We ran PBEsol on Si: the Si(001) surface with 1 C, 1 O and 2 H added, and 1 Si removed, structure 4a14aa and found that its E_rel (start = 0) is -3.93 eV.